[RPBE] ReAu3AlSi (001) surface (space group #11): COOH adsorption energy (RPBE) = 0.15 eV, HCOO adsorption energy (RPBE) = -0.14 eV, difference in adsorption energies ΔΔE_ads(COOH − HCOO) at the RPBE level = 0.29 eV
[RPBE] CoSbTe (100) surface (space group #14), slab: large: COOH adsorption energy (RPBE) = 0.05 eV, HCOO adsorption energy (RPBE) = -0.12 eV, difference in adsorption energies ΔΔE_ads(COOH − HCOO) at the RPBE level = 0.17 eV
[RPBE] Pd6InBi11 (310) surface (space group #5): COOH adsorption energy (RPBE) = 0.10 eV, HCOO adsorption energy (RPBE) = -0.77 eV, difference in adsorption energies ΔΔE_ads(COOH − HCOO) at the RPBE level = 0.87 eV